{"compound": "monoclinic zirconia", "space_group": "#14", "system": "magnesium-tantalum pair (Mg_Zr–Ta_Zr), charge 0, spin 1/2, about C1 symmetry, nucleus: Ta with 7 O at 1.87 to 2.29 Å, part of the defect, 4.26 Å from the atom with the most spin", "method": "PBEsol on HSE06 geometries", "remark": "transition-metal guests' couplings missed their lab check; this charge is never the stable one; the isotropic part lacks core polarization", "axial ¹⁸¹Ta hyperfine coupling b (A∥ = a + 2b) [MHz]": -0.12}
{"compound": "monoclinic hafnium oxide", "system": "aluminum-tantalum pair (Al_Hf–Ta_Hf), charge +1, spin 1/2, about C1 symmetry, nucleus: Ta with 7 O at 1.95 to 2.24 Å, part of the defect, 4.04 Å from the atom with the most spin", "method": "PBEsol on HSE06 geometries", "remark": "transition-metal guests' couplings missed their lab check; a lower, rearranged state exists; the isotropic part lacks core polarization", "axial ¹⁸¹Ta hyperfine coupling b (A∥ = a + 2b) [MHz]": 0.27}